Simulation summary

crystal & space group & system & functional & remark & result \\
\hline
titanium monosilicide (TiSi) & Pnma, No. 62 & magnesium diffusing by the vacancy mechanism, on Si's site, paired with a vacancy of Si, axes b < c < a & PBEsol on r2SCAN geometries & not checked against measurements; an upper bound; activation energies built on it missed their lab check & migration barrier E$_m$ (∥ [010]) 2.89 eV; upper bound on the barrier to 3D long-range migration, E$_m$ 3.05 eV; maximum saddle-point energy of the dopant-moving jumps, with the lowest dopant–vacancy pair as zero 2.23 eV \\
Cl-exchanged Ge(110):H (one H per top Ge atom) with 8.8 H per nm² converted to Cl & - & removal of one surface atom as GeCl(g), 1.36 nm² cell & r2SCAN+rVV10 & not checked against measurements; an upper bound & removal energy at the easiest site found, with any ligands taken from the surface 3.73 eV \\
monoclinic zirconia & - & titanium-for-zirconium substitution adjacent to a magnesium-for-zirconium substitution (Ti$_{\mathrm{Zr}}$–Mg$_{\mathrm{Zr}}$), in its lowest form at each charge & r²SCAN & the pair may not be bound; the supercell may bias an open shell's anisotropy; not checked against measurements & lowest diagonal component of the elastic dipole tensor in its principal axes, for charge state -3 and a Fermi level at the valence band edge (positive if it swells the crystal) -7.4 eV; intermediate principal component of the defect elastic dipole in charge state -3, Fermi energy at the valence-band maximum, positive for a defect that expands the host -3.9 eV; largest principal value of the elastic dipole tensor in charge state -3 with the Fermi level at the VBM (positive for lattice expansion) 7.7 eV \\
a-GaZnO (Ga:Zn = 1:5) & - & Zn atom (bonded to 4 O; 3.59 Å from the defect) at an O vacancy holding one H (charge +1; as H on metal; the missing O was bonded to 1 Ga and 2 Zn; nearest metals Ga at 1.7 Å, Zn at 1.9 Å, Zn at 2.1 Å, Ga at 3.2 Å and Zn at 3.2 Å) & HSE06 on r2SCAN geometries & such values missed their lab check; a learned potential made the glass & ⁶⁷Zn NMR quadrupolar coupling parameter C_Q 32.6 MHz \\
otherwise H-saturated Si(110) surface & - & band of the bend of SiH bonded to three Si (4 modes per cell) beside the reacting site before the step SiH2Cl2(g) → SiH2Cl* + Cl* (at two bonded surface atoms (bare Ge and bare Ge)), 1.3 nm² cell & rev-vdW-DF2 & - & intensity-weighted mean harmonic frequency 603 cm-1 \\
hafnon (hafnium silicate) & - & silicon monovacancy adjacent to a titanium-for-hafnium substitution (V$_{\mathrm{Si}}$–Ti$_{\mathrm{Hf}}$), charge -3, spin 1/2, about Cs symmetry, nucleus: O with 1 Si at 1.62 Å and 2 Hf at 2.26 to 2.27 Å, 2.21 Å from the atom with the most spin & HSE & - & site-projected net spin of p character (PAW sphere) 0.070 electrons \\
single NH$_3$ molecule on freestanding single-layer 1H-MoS$_2$ with a V_MoS6 vacancy complex (one Mo and all six neighbouring S removed) & - & - & RPBE-D3(0) on r2SCAN+rVV10 geometries & r2SCAN+rVV10 missed its lab check on the few such cases measured; the empty opening is metastable; the gas bonds to the opening on its way, and may stay there; the molecule can also react with the sheet; partly strain, at r2SCAN+rVV10's lattice constant; only a gas that has settled in a well meets a barrier & energy at the translocation transition state relative to the isolated gas species and membrane -0.87 eV \\
fluorinated anatase TiO$_2$(101), with 5.2 terminal F and 5.2 bridging F per nm² & - & surface Ti atom (bonded to 2 F and 3 O, and to 2 O of the adsorbate; 1.0 Å below the adsorbate-free surface's top heavy atom) beside intact adsorbed acetylacetone (enol), coverage 0.86 per nm² & HSE06 ΔSCF on r2SCAN+rVV10 geometries & its lab check passed, but had no case like this; a bond of the surface opens; less sure, as electrons probably drifted into a level that the hole pulls down; less sure for a transition metal in a compound & Ti 2p3/2 binding energy shift relative to the substrate peak 0.78 eV \\
the reaction Si2H6* → SiH3SiH2* + H* on Co/Si-terminated CoSi(100) precovered with 1.9 (Cp) per nm² & - & 1.56 nm² cell & harmonic transition-state theory on RPBE//rev-vdW-DF2 & - & log10 of the reverse rate constant in s⁻¹ at 300 °C, per site at unit coverages 7.8; log10(reaction probability per collision from the gas) at 300 °C, site blocking by the layer ignored 0.0 \\
monoclinic hafnium oxide & P2$_1$/c, No. 14 & tungsten-for-hafnium substitution adjacent to an aluminum-for-hafnium substitution (W$_{\mathrm{Hf}}$–Al$_{\mathrm{Hf}}$), charge -1, spin 1, about C1 symmetry, nucleus: W with 7 O at 2.04 to 2.20 Å, part of the defect and with the most spin & HSE & transition-metal guests' couplings missed their lab check; much of the isotropic part may be the PAW potential's error; the PAW potential made test molecules' isotropic parts too large; the orbital term is left out, and may be large; the isotropic part lacks core polarization; in a test radical the isotropic part was over 25% off the all-electron value & ¹⁸³W isotropic hyperfine coupling constant -181 MHz \\
Ge dangling bond back-bonded to three Ge atoms near the Al$_2$O$_3$/Ge(001) interface & - & 0.7 Å into the Ge from interface 1, the upper (001) face of Ge against Al2O3, total charge 0, reaction: Ge-H + H′2 → Ge-H′ + HH′ & RPBE & one path at one site in one model; an end point may not be fully relaxed; more than one step, with one saddle converged; the path dips below its start; HSE06 and r2SCAN have different tops; not checked against measurements & forward activation energy 0.81 eV \\
NbC & Fm-3m & interstitial Zn & RPBE on r2SCAN geometries & not checked against measurements; the ideal crystal is unstable in this method & E$_{sol}$(Zn) vs. bulk Zn 7.09 eV \\
B diffusion along the Σ7 (321)[-111] symmetric tilt grain boundary in bcc W & - & - & RPBE & the same calculation in r2SCAN missed its lab check & Q along [$\bar{1}$11] (formation + migration) 0.83 eV; Q along [1$\bar{4}$5] (formation + migration) 4.13 eV; activation energy difference relative to bulk diffusion, along the easiest direction -0.74 eV; ΔQ + E$_{seg}$ for the direction of lowest activation energy, with ΔQ = Q$_{gb}$ − Q$_{bulk}$ -3.95 eV \\
the reactant complex of the gas-phase abstraction Ru(CH2CHCHCH2)(PhEt) + O → Ru(cyclo[C(CH2CH2)CHCHCHCHCH])(CH2CHCHCH2) + OH & - & triplet; PhEt: ethylbenzene & ωB97X-D3(BJ) & - & r(C–H) of the scissile bond 1.10 angstrom; Mayer bond index of the C-H bond that the reaction cleaves 0.96; oxygen–hydrogen distance for the bond that the reaction forms 2.80 angstrom; O-H MBO (bond formed on reaction) 0.00 \\
adsorbed P(CH$_3$)$_3$ on θ-CuAl$_2$(101) with mixed Al/Cu termination & - & - & RPBE//rev-vdW-DF2 & the same calculation in rev-vdW-DF2 missed its lab check on binding energies & adsorption free energy in the harmonic approximation at 200 °C and 10 Pa 0.79 eV; adsorption free energy in the harmonic approximation at 300 °C and 10 Pa 1.03 eV; adsorption free energy in the harmonic approximation at 400 °C and 10 Pa 1.27 eV \\
[WF$_4$(OH)(H$_2$O)]⁻(aq) & - & octahedral, triplet & ωB97M-V/SMD//B3LYP-D4 with no outer waters & - & partial charge on W from IAO population analysis 1.88 e; average IAO charge per F ligand -0.64 e; hydroxo ligand charge q(OH) from IAO population analysis -0.49 e; IAO-derived charge of the aquo ligand 0.19 e; charge of the most positive hydrogen atom in the intrinsic atomic orbital basis 0.444 e; N$_α$ − N$_β$ on W 1.80 \\